First-principles data

Within transition-state theory on optB88-vdW//r2SCAN+rVV10, the reaction [C4H12NSi]* + Ru(cymene)(chd) → [C4H12NSi]Ru(cymene)* + chd (Ru(cymene)(chd) = (1,3-cyclohexadiene)(p-cymene)ruthenium) at a full inhibitor layer of bis(dimethylamino)dimethylsilane (bound by SiMe2(NMe2)2 + H* → SiC4H12N* + C2H7N; 0.7 per nm²) on methylated a-SiO₂ representing SiOCH, with surface densities of 2.8 nm⁻² for Si-CH₃ and 1.4 nm⁻² for OH (at a gas pressure of 10 Pa, in a 1.45 nm² simulation cell) (remark: not checked against measurements; from a constrained structure, not a true saddle; one patch of a glass that a learned potential made; the products lie above the transition state; the slab may have a lower form; the top may be a constrained point on the way into the layer; with estimated vibrations) is found to have a log10 of the net rate per site in s⁻¹, ignoring competing reactions (150 °C) of -21.2, a log10 of the net rate per site in s⁻¹, ignoring competing reactions (250 °C) of -16.8 and a log10 of the net rate per site in s⁻¹, ignoring competing reactions (350 °C) of -14.0. Tetrakis(ethylmethylamido)hafnium adsorbed on β-Si₃N₄(0001) terminated with 6.0 Cl/nm² and 6.0 NH/nm² (at a gas pressure of 10 Pa, in a 1.50 nm² simulation cell) was studied in transition-state theory on optB88-vdW//r2SCAN+rVV10 (remark: not checked against measurements), where its log10 of the equilibrium fractional coverage by the intact molecule, ignoring reactions (250 °C) equals -7.0. Within r2SCAN+rVV10, the reaction [C2H6N]* + Ru(EtCp)2 → EtCp* + [C2H6N]Ru(EtCp) (Ru(EtCp)2 = bis(ethylcyclopentadienyl)ruthenium) at a full inhibitor layer of (dimethylamino)trimethylsilane (bound by SiMe3(NMe2) → SiC3H9* + C2H6N*; 0.8 per nm²) on pristine amorphous HfO₂ (1.19 nm² periodic slab model) (remark: an unconfirmed saddle; one patch of a glass that a learned potential made) is found to have a Bader charge of the reacting Hf atom at the transition state of 2.66 e, a Bader charge of the reacting N atom at the transition state of -1.10 e and a Bader charge of the reacting Ru atom at the transition state of 0.75 e. The reaction Mo(CO)6 → Mo(CO)5* + CO* at a full inhibitor layer of hexafluoroacetylacetone (enol) (bound by Hhfac → C5HO2F6* + ½ H2; 2.8 per nm²) on bare (100) face of TiN (at a gas pressure of 10 Pa, in a 1.78 nm² simulation cell) was studied in transition-state theory on optB88-vdW//r2SCAN+rVV10 (remark: not checked against measurements; from a constrained structure, not a true saddle; its electronic state is in doubt; with estimated vibrations), where its log10 of the rate constant of the reaction from the adsorbed state in s⁻¹ (250 °C) equals -37.5. Within transition-state theory on optB88-vdW//r2SCAN+rVV10, the reaction O-H* + MoCl5 → O-MoCl4* + HCl at a full inhibitor layer of butanal (bound by butanal + H* → C4H9O*; 3.0 per nm²), less one molecule per cell, on hydroxylated monoclinic ZrO₂(1̄11) with 4.5 bridging OH nm⁻² (at a gas pressure of 10 Pa, in a 1.33 nm² simulation cell) (remark: not checked against measurements; with estimated vibrations) is found to have a log10 of the net rate per site in s⁻¹, ignoring competing reactions (250 °C) of 4.1, a log10 of the net rate per site in s⁻¹, ignoring competing reactions (400 °C) of 4.1 and a log10 of the net rate per site in s⁻¹, ignoring competing reactions (550 °C) of 4.0. MoCl5 adsorbed on hydroxylated hexagonal La₂O₃(0001) (10.0 OH/nm²) (1.20 nm² periodic slab model) was studied in transition-state theory on r2SCAN+rVV10 (remark: not checked against measurements; includes a rearrangement of the surface; the slab has a lower form; the surface has many forms, and lower ones may exist), where its Arrhenius activation energy of molecular desorption (250 °C) equals 4.40 eV, its log10 of the prefactor of molecular desorption in s⁻¹ (250 °C) equals 18.9, its log10 of the rate constant of molecular desorption in s⁻¹ (150 °C) equals -33.6, its log10 of the rate constant of molecular desorption in s⁻¹ (250 °C) equals -23.5, its log10 of the rate constant of molecular desorption in s⁻¹ (350 °C) equals -16.7 and its log10 of the rate constant of molecular desorption in s⁻¹ (450 °C) equals -11.8. Within RPBE//r2SCAN+rVV10, the reaction Ru(C6H6)(chd) → C12H13Ru* + H* (by C-H scission; Ru(C6H6)(chd) = (benzene)(1,3-cyclohexadiene)ruthenium) on pristine Cu(111) (0.88 nm² periodic slab model) (remark: r2SCAN+rVV10 missed its lab check on barriers) is found to have an activation barrier (from the adsorbed state) of 1.31 eV and a transition-state energy (relative to the separated reactants) of 1.86 eV. The reaction Ta(NMe2)5 → Ta(NMe2)4* + NMe2* (Ta(NMe2)5 = pentakis(dimethylamido)tantalum) at a full inhibitor layer of bis(dimethylamino)dimethylsilane (bound by SiMe2(NMe2)2 → SiC6H17N2* + ½ H2; 1.9 per nm²), less one molecule per cell, on bare Ru(0001) (1.57 nm² cell, gas at 10 Pa) was studied in transition-state theory on optB88-vdW//r2SCAN+rVV10 (remark: not checked against measurements; from a constrained structure, not a true saddle; the inhibitors move aside, over an unknown barrier; the top may be a constrained point on the way into the layer; with estimated vibrations), where its log10 of the net rate per site in s⁻¹, ignoring competing reactions (150 °C) equals -11.3, its log10 of the net rate per site in s⁻¹, ignoring competing reactions (250 °C) equals -10.3 and its log10 of the net rate per site in s⁻¹, ignoring competing reactions (350 °C) equals -10.4. Within transition-state theory on optB88-vdW//r2SCAN+rVV10, the reaction SiH2I2 → SiH2I* + I* at a full inhibitor layer of butanethiol (bound by BuSH → C4H9S* + ½ H2; 6.1 per nm²), less one molecule per cell, on pristine W(110) (at a gas pressure of 10 Pa, in a 1.48 nm² simulation cell) (remark: not checked against measurements; a product has no bond to the surface, and might desorb; from a constrained structure, not a true saddle; other bonds change too; the inhibitors move aside, over an unknown barrier; the reference layer relaxed to a lower form; the top may be a constrained point on the way into the layer; with estimated vibrations) is found to have a log10 of the net rate per site in s⁻¹, ignoring competing reactions (250 °C) of 1.0, a log10 of the net rate per site in s⁻¹, ignoring competing reactions (400 °C) of 0.5 and a log10 of the net rate per site in s⁻¹, ignoring competing reactions (550 °C) of -0.1. HfCl4 adsorbed on a full inhibitor layer of 3-hexyne (bound by hexyne + H* → C6H11*; 2.8 per nm²), less one molecule per cell, on wurtzite-type CoO(0001) surface with a bridging OH coverage of 5.7 nm⁻² (model of the native oxide of Co) (1.40 nm² periodic slab model) was studied in r2SCAN+rVV10 (remark: not checked against measurements; includes a rearrangement of the surface), where its molecular adsorption energy (negative if bound) equals -3.07 eV. The reaction Mo(C6H6)* + H2 → MoH(C6H6·H)* on amorphous WO3 with 4.1 OH per nm² (a model of tungsten's native oxide), carrying the product of Mo(C6H6)2 → Mo(C6H6)* + C6H6 (1.46 nm² cell) was studied in HSE06-D3(BJ)//r2SCAN+rVV10 (remark: not checked against measurements; a higher saddle may lie on the way; a lower path may exist; its electronic state is in doubt; one patch of a glass that a learned potential made; the precursor's own reaction is doubtful; the reference surface relaxed to a lower form; the saddle may be that of another motion; the surface rearranged as it relaxed), where its transition-state energy (relative to the separated reactants) equals 0.90 eV. The reaction HfCp(NMe2)3 → Hf(C5H5)(NMe2)2* + NMe2* (HfCp(NMe2)3 = (cyclopentadienyl)tris(dimethylamido)hafnium) on bare WC(0001), ending in W (0.88 nm² cell) was studied in optB88-vdW//r2SCAN+rVV10 (remark: r2SCAN+rVV10 missed its lab check on barriers; crowded by its periodic images), where its activation barrier (from the adsorbed state) equals 0.98 eV and its transition-state energy (relative to the separated reactants) equals -2.15 eV.